Simulation summary

DFT-r2SCAN predicts that the Heusler HfNi2Al (110) surface (Fm-3m) (4.3 Å slab) has a work function φ of 4.01 eV.

DFT-r2SCAN gives the MoCo3Al2 (101) surface (P4/mmm) (5.2 Å slab) a work function φ of 4.08 eV.

DFT-PBEsol gives a neutral copper vacancy (VCu) in a sheet of CuAlTe2 (36-atom simulation cell) a work function φ of 4.62 eV.

DFT-r2SCAN gives the NiSn3 (0001) surface (P6_3/m) (7.9 Å slab) a work function φ of 4.18 eV.

r2SCAN+rVV10 gives the (110) surface of ScRhCoIn (F-43m) (4.4 Å film) a work function φ of 4.00 eV.

MS-B86bl gives the Ti2ZnN (001) surface (Cmcm) (6.2 Å slab) a work function φ of 3.66 eV.

SG4 predicts that a (100) film of Au3InGaSb (thickness ≈ 8 Å, indices referred to the ordered cell, Pb substituted for the outermost In) has a work function φ of 3.66 eV.

DFT-PBEsol gives the ReGaSi (110) surface (P4/nmm) (4.5 Å slab) a work function φ of 4.51 eV.

rVV10 predicts that a sheet of WSnS4 (Pmmn) (4-layer slab) has a work function φ of 6.06 eV.

GAM gives the BaInP (100) surface (P4/nmm) (11.3 Å slab) a work function φ of 3.21 eV.

DFT-HSE06 gives a (110) film of ordered Hf0.5Zr0.5Ag (roughly 7 Å in thickness, outermost Zr sites occupied by Lu) a work function φ of 4.05 eV.

DFT-HSE06 predicts that the TaNb11 (001) surface (Immm) (4.9 Å slab) has a work function φ of 3.50 eV.

DFT-HSE06 gives the Ti4Nb2Mo (001) surface (P-1) (6.0 Å slab) a work function φ of 3.83 eV.

r2SCAN+SOC gives the WPd5Cu4 (110) surface (P4/mmm) (7.9 Å slab) a work function φ of 4.84 eV.

r2SCAN+rVV10 gives a sheet of Sn2Te2Se a work function φ of 4.96 eV.

DFT-r2SCAN predicts that the Co4PtNi8 (001) surface (C2/m) (10.2 Å slab) has a work function φ of 4.11 eV.

v2-sregTM predicts that the AuAl (100) surface (Pnma) (12.4 Å slab) has a work function φ of 4.44 eV.

DFT (LDA) predicts that the (10-11) surface of Co2Sb3 (R-3c) (7.9 Å film) has a work function φ of 4.81 eV.

DFT-HSE06 gives the Mg4AlSn (101) surface (P4/mmm) (11.6 Å slab) a work function φ of 3.75 eV.

DFT-HSE06 predicts that the TaTi2O6 (001) surface (P4_2/mnm) (13.4 Å slab) has a work function φ of 3.21 eV.

DFT-HSE06 gives the Zr3NbN3 (001) surface (Cmcm) (9.2 Å slab) a work function φ of 2.93 eV.

DFT-r2SCAN gives the IrB (010) surface (Pnma) (7.6 Å slab) a work function φ of 5.00 eV.

r2SCAN+rVV10 gives the FeZn2 (001) surface (Cmcm) (10.5 Å slab) a work function φ of 4.69 eV.

v2-sregTM predicts that the Ru2PtGa3 (110) surface (P4/mmm) (8.6 Å slab) has a work function φ of 4.93 eV.

optB88-vdW gives the (10-11) surface of AlB2 (P6/mmm) (18.3 Å film) a work function φ of 4.34 eV.

HSE12s predicts that the MnGa12 (001) surface (Im-3) (7.5 Å slab) (remark: doubtful) has a work function φ of 4.19 eV.

DFT (LDA) gives the TaNbSn (110) surface (I4mm) (12.4 Å slab) a work function φ of 4.69 eV.

HSEsol gives the (10-10) surface of ZrNiGe (P63mc) (3.5 Å film) a work function φ of 4.61 eV.

DFT-HSE06 gives the Pd2Se3 (0001) surface (R-3c) (8.2 Å slab) a work function φ of 5.37 eV.

DFT (LDA) predicts that the Ti3VC2N2 (010) surface (C2/m) (4.5 Å slab) has a work function φ of 3.78 eV.

HISS gives the (001) surface of BaPt4B4 (I4/m) (5.3 Å film) a work function φ of 4.14 eV.

SG4 predicts that the (101) surface of Zr4ZnSb (P4/mcc) (8.6 Å film) has a work function φ of 3.55 eV.